crystal; case; theory; remark; result
amorphous form of Ga2O3; O atom (bonded to 3 Ga at 1.83 to 1.93 Å), defect-free, quenched sample 7; LAK on r2SCAN geometries; "such values missed their lab check; a learned potential made the glass"; ¹⁷O quadrupolar coupling constant C_Q 5.18 MHz
amorphous In-Ga-Zn oxide (In:Ga:Zn = 1:1:2); "O atom (bonded to 1 In and 3 Zn; 3.68 Å from the defect) at an O vacancy with one H 2.1 Å away (charge -1; as H on metal; the missing O was bonded to 2 Ga and 1 Zn; the metals nearest to the vacant site are Ga at 1.4 Å, Ga at 1.4 Å, Zn at 2.1 Å, In at 3.1 Å and Zn at 3.1 Å)"; LAK on r2SCAN geometries; "such values missed their lab check; a learned potential made the glass; metals trap two of the electrons, and in HSE06 such forms are almost never as stable as charge +1"; ¹⁷O quadrupolar coupling constant C_Q -3.01 MHz
a-Ga-Zn-O (cation ratio Ga:Zn = 5:1); "O atom (neighbours Ga at 1.81 Å (which has 4 O), Ga at 1.89 Å (5 O), Ga at 2.03 Å (5 O); 2.26 Å from the defect) at an O vacancy (charge +2; the missing O was bonded to 3 Ga; nearest metals Ga at 2.2 Å, Ga at 2.5 Å, Ga at 2.6 Å, Ga at 3.1 Å and Zn at 3.1 Å)"; LAK on r2SCAN geometries; "such values missed their lab check; a learned potential made the glass"; "¹⁷O quadrupolar coupling constant C_Q 4.57 MHz; quadrupolar asymmetry parameter ηQ 0.63"
amorphous In-Ga oxide (In:Ga = 3:1); "O atom (bonded to 3 In; to 4 In without the defect; 3.31 Å from the defect) at interstitial H (charge -1; as a hydroxyl; nearest metals In at 2.6 Å, In at 2.6 Å, In at 2.9 Å, In at 3.2 Å and In at 3.5 Å)"; r²SCAN; "such values missed their lab check; a learned potential made the glass; metals trap two of the electrons, and in HSE06 such forms are almost never as stable as charge +1"; "¹⁷O quadrupolar coupling constant C_Q -5.00 MHz; quadrupolar asymmetry parameter ηQ 0.75"
a-In-Ga-O (cation ratio In:Ga = 1:5); "O atom (bonded to 1 In and 2 Ga; 2.55 Å from the defect) at interstitial H (charge -1; as H on metal; nearest metals Ga at 1.5 Å, Ga at 2.3 Å, Ga at 2.9 Å, Ga at 3.3 Å and In at 3.4 Å)"; HSE06 on r2SCAN geometries; "such values missed their lab check; a learned potential made the glass; usually not the lowest form at this charge"; ¹⁷O quadrupolar coupling constant C_Q 5.08 MHz
a-In–Ga–Zn–O with cation ratio In:Ga:Zn = 1:4:1; "O atom (bonded to 1 In, 1 Ga and 1 Zn; 3.69 Å from the defect) at interstitial H (charge +1; as a hydroxyl; nearest metals Ga at 2.4 Å, In at 2.8 Å, Ga at 2.8 Å, Ga at 3.0 Å and In at 3.1 Å)"; r²SCAN; "such values missed their lab check; a learned potential made the glass"; "¹⁷O quadrupolar coupling constant C_Q 5.98 MHz; quadrupolar asymmetry parameter ηQ 0.45"
a-In–Ga–Zn–O with cation ratio In:Ga:Zn = 2:3:1; "O atom (bonded to 2 Ga and 1 Zn; 3.16 Å from the defect) at interstitial H (charge +1; as a hydroxyl; nearest metals Zn at 2.5 Å, In at 2.7 Å, Zn at 2.7 Å, In at 2.8 Å and Ga at 3.1 Å)"; HSE06 on r2SCAN geometries; "such values missed their lab check; a learned potential made the glass; includes a lasting rearrangement of the glass"; ¹⁷O quadrupolar coupling constant C_Q 4.68 MHz
amorphous In-Ga oxide (In:Ga = 2:1); "O atom (bonded to 2 In and 2 Ga; 2.57 Å from the defect) at an O vacancy holding one H (charge -1; as H on metal; the missing O was bonded to 2 In and 1 Ga; nearest metals Ga at 1.5 Å, In at 2.0 Å, In at 2.6 Å, In at 3.2 Å and Ga at 3.2 Å)"; HSE06 on r2SCAN geometries; "such values missed their lab check; a learned potential made the glass; it may ionize in a larger cell; metals trap two of the electrons, and in HSE06 such forms are almost never as stable as charge +1"; ¹⁷O quadrupolar coupling constant C_Q 2.17 MHz
a-In-Ga-O (cation ratio In:Ga = 1:2); "O atom (bonded to 2 In and 1 Ga; 2.62 Å from the defect) at an O vacancy holding one H (charge +1; as H on metal; the missing O was bonded to 1 In and 2 Ga; nearest metals Ga at 1.9 Å, In at 2.3 Å, Ga at 2.5 Å, Ga at 2.8 Å and Ga at 3.5 Å)"; r²SCAN; "such values missed their lab check; a learned potential made the glass"; "¹⁷O quadrupolar coupling constant C_Q 4.63 MHz; quadrupolar asymmetry parameter ηQ 0.37"
a-Ga-Zn-O (cation ratio Ga:Zn = 1:5); O atom (bonded to 4 Zn at 1.89 to 2.18 Å), defect-free, quenched sample 4; r2SCAN with semicore states; "such values missed their lab check; a learned potential made the glass"; ¹⁷O quadrupolar coupling constant C_Q 2.40 MHz
a-In–Ga–Zn–O with cation ratio In:Ga:Zn = 1:2:1; "O atom (bonded to 1 In, 1 Ga and 2 Zn; 2.68 Å from the defect) at interstitial H (charge -1; as H on metal; nearest metals Ga at 1.6 Å, Zn at 2.6 Å, Ga at 2.8 Å, Zn at 2.9 Å and In at 3.0 Å)"; r²SCAN; "such values missed their lab check; a learned potential made the glass; usually not the lowest form at this charge; includes a lasting rearrangement of the glass"; "¹⁷O quadrupolar coupling constant C_Q -3.03 MHz; quadrupolar asymmetry parameter ηQ 0.70"
amorphous InGaZnO4 generated with a cooling rate of 270 K/ps; "O atom (bonded to 2 Ga and 1 Zn; 3.01 Å from the defect) at an O vacancy with one H 4.0 Å away (charge -1; as H on metal; the missing O was bonded to 2 In and 1 Ga; the metals nearest to the vacant site are Zn at 1.7 Å, In at 2.0 Å, In at 2.5 Å, Zn at 3.0 Å and Ga at 3.5 Å)"; HSE06 on r2SCAN geometries; "such values missed their lab check; a learned potential made the glass; it may ionize in a larger cell; metals trap two of the electrons, and in HSE06 such forms are almost never as stable as charge +1; the sign means little, as η is near 1"; ¹⁷O quadrupolar coupling constant C_Q 3.24 MHz